First-principles data

tetragonal Fe7Au9 (space group I4/mmm) | DFT (r2SCAN) (remark: not the ground state) | ρ: 14.35 g/cm3 | average nearest-neighbor distance ⟨dNN⟩: 2.713 Å | a: 9.551 Å | cell parameter along the c axis: 5.487 Å | avg. NN distance at the Au site (12 neighbors): 2.848 Å